When potassium palladium phosphide (K3Pd3P2) in R-3m, rhombohedral is calculated with r2SCAN meta-GGA, the Fermi-level DOS projected onto Pd 4d orbitals (per eV per Pd atom) is 0.41 and the Fermi-level DOS projected onto P 3p orbitals (per eV per P atom) is 1.04. When Mn3Pd12Sn intermetallic in P4/mmm, tetragonal is calculated with r2SCAN meta-GGA, the Fermi-level DOS projected onto Mn 3d orbitals (per eV per Mn atom) is 0.23, the Fermi-level DOS projected onto Pd 4d orbitals (per eV per Pd atom) is 0.75, the Fermi-level DOS projected onto Sn 5s orbitals (per eV per Sn atom) is 0.16 and the Fermi-level DOS projected onto Sn 5p orbitals (per eV per Sn atom) is 0.28. We ran r2SCAN meta-GGA on Ca8Mg2Au in C2/m and found that its Fermi-level DOS projected onto Ca 3d orbitals (per eV per Ca atom) is 0.94 and its Fermi-level DOS projected onto Au 5d orbitals (per eV per Au atom) is 0.037. When Y6Rh2Te3S in C2/m is calculated with r2SCAN+rVV10, the Fermi-level DOS projected onto Y 4d orbitals (per eV per Y atom) is 0.75, the Fermi-level DOS projected onto Rh 4d orbitals (per eV per Rh atom) is 0.13, the Fermi-level DOS projected onto Te 5s orbitals (per eV per Te atom) is 0.009, the Fermi-level DOS projected onto Te 5p orbitals (per eV per Te atom) is 0.12 and the Fermi-level DOS projected onto S 3p orbitals (per eV per S atom) is 0.069. When MnPd3Au intermetallic in C2/c, monoclinic is calculated with r2SCAN meta-GGA, the Fermi-level DOS projected onto Mn 3d orbitals (per eV per Mn atom) is 0.12, the Fermi-level DOS projected onto Pd 4d orbitals (per eV per Pd atom) is 0.32 and the Fermi-level DOS projected onto Au 5d orbitals (per eV per Au atom) is 0.12. When lanthanum aluminum silicide (La4Al3Si) in Pmm2, orthorhombic is calculated with r2SCAN meta-GGA, the Fermi-level DOS projected onto La 5d orbitals (per eV per La atom) is 0.86, the Fermi-level DOS projected onto La 4f orbitals (per eV per La atom) is 0.059, the Fermi-level DOS projected onto Al 3p orbitals (per eV per Al atom) is 0.44 and the Fermi-level DOS projected onto Si 3p orbitals (per eV per Si atom) is 0.14. We ran r2SCAN meta-GGA on La2RhPd3Sb4 in P-4m2 and found that its Fermi-level DOS projected onto La 5d orbitals (per eV per La atom) is 0.51, its Fermi-level DOS projected onto La 4f orbitals (per eV per La atom) is 0.084, its Fermi-level DOS projected onto Rh 4d orbitals (per eV per Rh atom) is 0.78, its Fermi-level DOS projected onto Pd 4d orbitals (per eV per Pd atom) is 0.19, its Fermi-level DOS projected onto Sb 5s orbitals (per eV per Sb atom) is 0.038 and its Fermi-level DOS projected onto Sb 5p orbitals (per eV per Sb atom) is 0.29. When CaLaMn2O6 in P21/m is calculated with r2SCAN+U, the Fermi-level DOS projected onto Ca 3d orbitals (per eV per Ca atom) is 0.006, the Fermi-level DOS projected onto La 5d orbitals (per eV per La atom) is 0.007, the Fermi-level DOS projected onto La 4f orbitals (per eV per La atom) is 0.002, the Fermi-level DOS projected onto Mn 3d orbitals (per eV per Mn atom) is 0.35 and the Fermi-level DOS projected onto O 2p orbitals (per eV per O atom) is 0.078.